* amorphous InGaZnO4 with an amorphous Al2O3 overlayer, O atom (bonded to 2 Al at 1.72 Å with an angle of 133°; 2.8 Å from the defect's centre; 2.1 Å into the amorphous Al2O3 from the interface) at an O vacancy with added N (charge -1; 1.8 Å into the amorphous Al2O3 from the interface) in a stack: PBEsol ΔSCF on HSE06 geometries (remark: atoms' shifts narrowly missed their lab check; one small model of the interface) core-level O 1s binding-energy shift (relative to the same atom without the defect) -0.59 eV, initial-state part of the O 1s shift (relative to the same atom without the defect) -0.49 eV, final-state (screening) part of the O 1s shift (relative to the same atom without the defect) -0.10 eV
* A-lanthana, germanium–oxygen complex (Ge_La–O_i), charge -1, on the O site with 4 La at 2.37 to 2.45 Å, atom: O with 4 La at 2.30 to 2.63 Å and 3 O at 2.84 to 2.87 Å, part of the defect: PBEsol ΔSCF on r²SCAN geometries (remark: such values missed their lab check) core-level O 1s binding-energy shift (relative to the mean over O's sites in the perfect crystal) -0.13 eV
* amorphous In3GaZn2O8 with an amorphous HfO2 overlayer, O atom (bonded to 1 In at 2.02 Å and 2 Hf at 2.11 to 2.12 Å; 2.4 Å from the defect's centre; 0.3 Å into the amorphous In3GaZn2O8 from the interface) at an O vacancy (charge 0; 0.7 Å into the amorphous In3GaZn2O8 from the interface) in a stack: PBEsol ΔSCF on HSE06 geometries (remark: atoms' shifts narrowly missed their lab check; one small model of the interface) core-level O 1s binding-energy shift (relative to the same atom without the defect) 0.16 eV, initial-state part of the O 1s shift (relative to the same atom without the defect) 0.25 eV, final-state (screening) part of the O 1s shift (relative to the same atom without the defect) -0.09 eV
* hydroxyl-terminated wurtzite ZnO(0001) with bridging OH at a surface density of 5.6 nm⁻², O atom (bonded to C, and to Zn of the surface; accepting an H bond from O) of intact adsorbed HCOOH, surface concentration Γ = 0.92 nm⁻²: PBEsol ΔSCF on r²SCAN+rVV10 geometries (remark: not checked against measurements; the slab has an unscreened polarization field; at best metastable, as a reacted form is lower; a bond of the surface opens) core-level O 1s binding-energy shift (relative to O bonded to C in gaseous HCOOH) -4.44 eV
* amorphous Ga-Zn oxide (Ga:Zn = 5:1), O atom (neighbours Ga at 1.80 Å (which has 4 O), Ga at 1.84 Å (3 O); 2.34 Å from the defect) at an O vacancy (charge 0; the missing O was bonded to 3 Ga; nearest metals Ga at 1.2 Å, Ga at 1.7 Å, Ga at 2.6 Å, Ga at 3.1 Å and Ga at 3.1 Å): HSE06 ΔSCF on r²SCAN geometries (remark: not checked against measurements; a learned potential made the glass; includes a lasting rearrangement of the glass) core-level O 1s binding-energy shift (relative to its element's mean in the defect-free film) -0.84 eV
* nitrided SiO2/Si0.75Ge0.25(110) (strained to Si), O atom (bonded to 2 Si at 1.61 to 1.66 Å with an angle of 145°; 3.4 Å from the defect's centre; 0.5 Å into the amorphous SiO2 from the interface) at a Si dangling bond (backed by two Si and one Ge) (charge 0; spin moment 1 μB; 1.0 Å into the Si0.75Ge0.25 from the interface) in a stack: r²SCAN ΔSCF on HSE06 geometries (remark: atoms' shifts narrowly missed their lab check; one small model of the interface; the mean of any spin-split line) core-level O 1s binding-energy shift (relative to the same atom without the defect) 0.00 eV
* alpha-aluminum oxide (space group #167), iron interstitial defect, charge +2, atom: O with 4 Al at 1.89 to 2.06 Å and 1 Fe at 1.95 Å, 2.0 Å from the defect: PBEsol ΔSCF on r²SCAN geometries (remark: such values missed their lab check; the ground state's spin is unsure) core-level O 1s binding-energy shift (relative to the perfect crystal) 1.26 eV
* amorphous oxide with a metal composition of In:Ga:Zn = 3:2:1, O atom (neighbours Ga at 1.86 Å (which has 5 O), Zn at 2.05 Å (4 O), In at 2.14 Å (5 O), In at 2.30 Å (6 O); 2.92 Å from the defect) at an O vacancy holding two H (charge 0; as two H on metals; the missing O was bonded to 2 In and 2 Ga; nearest metals Ga at 1.6 Å, Ga at 1.9 Å, In at 2.9 Å, In at 3.4 Å and In at 3.5 Å): HSE06 ΔSCF on r²SCAN geometries (remark: not checked against measurements; a learned potential made the glass; includes a lasting rearrangement of the glass) core-level O 1s binding-energy shift (relative to its element's mean in the defect-free film) 1.03 eV
* amine-functionalized monoclinic HfO2(001) bearing 3.8 bridging NH2 and 3.8 bridging OH groups per square nanometer, O atom (in OH; bonded to H, and to 2 Hf of the surface) of reacted H2O (split into OH (on Hf) and H (on N)), surface concentration Γ = 0.95 nm⁻²: HSE06 ΔSCF on r²SCAN+rVV10 geometries (remark: not checked against measurements; the surface is metastable, as it has a lower form; other products may be lower) core-level O 1s binding-energy shift (relative to O bonded to 2 H in gaseous H2O) -4.02 eV
* SiO2 on Si(110), added O atom (bonded to 1 H at 0.97 Å and 1 Si at 1.60 Å with an angle of 120°; 4.8 Å into the amorphous SiO2 from the interface) at a Si dangling bond (backed by three O) with added OH (charge 0; 4.5 Å into the amorphous SiO2 from the interface) in a stack: PBEsol ΔSCF on HSE06 geometries (remark: atoms' shifts narrowly missed their lab check; one small model of the interface) core-level O 1s binding-energy shift (relative to the mean line inside the amorphous SiO2 without the defect) -0.43 eV, initial-state part of the O 1s shift (relative to the mean line inside the amorphous SiO2 without the defect) -0.69 eV, final-state (screening) part of the O 1s shift (relative to the mean line inside the amorphous SiO2 without the defect) 0.26 eV
* bare GaN (10-10) substrate, O atom (in O4Ru; bonded to Ru) of reacted RuO4 (split into O3Ru (on Ga and N) and O (on Ga)), surface concentration Γ = 1.01 nm⁻²: r²SCAN ΔSCF on r²SCAN+rVV10 geometries (remark: not checked against measurements; other products may be lower; less sure, as electrons probably drifted into a level that the hole pulls down) core-level O 1s binding-energy shift (relative to O bonded to Ru in gaseous RuO4) -3.97 eV, final-state (screening) part of the O 1s shift (relative to O bonded to Ru in gaseous RuO4) -2.95 eV
* amorphous In-Zn-O with In:Zn = 2:1, O atom (of a hydroxyl; neighbours In at 2.11 Å (which has 5 O), In at 2.28 Å (6 O); H at 0.994 Å; 0.99 Å from the defect) at interstitial H (charge +1; as a hydroxyl; nearest metals Zn at 2.5 Å, In at 2.6 Å, In at 2.6 Å, Zn at 2.7 Å and In at 2.8 Å): LAK ΔSCF on r²SCAN geometries (remark: a learned potential made the glass; without the cell's charged background, about 0.2 eV higher per unit of positive charge) core-level O 1s binding-energy shift (relative to its element's mean in the defect-free film) 1.33 eV